Calculations on Al on Zn's site next to interstitial F in InGaZnO4 (P2/m) (Ga and Zn ordered in rows, charge 0) with r2SCAN meta-GGA (remark: such values missed their lab check, which had only other elements) yield an initial-state ΔBE(Zn 2p) vs. defect-free crystal (single atom at r = 2.6 Å from defect center) of -0.14 eV, an initial-state ΔBE(Ga 2p) vs. defect-free crystal (single atom at r = 2.7 Å from defect center) of 0.23 eV, an initial-state ΔBE(Zn 2p) vs. defect-free crystal (single atom at r = 2.9 Å from defect center) of -0.15 eV, an initial-state ΔBE(Ga 2p) vs. defect-free crystal (single atom at r = 3.5 Å from defect center) of -0.34 eV and an initial-state ΔBE(Ga 2p) vs. defect-free crystal (single atom at r = 3.8 Å from defect center) of 0.15 eV.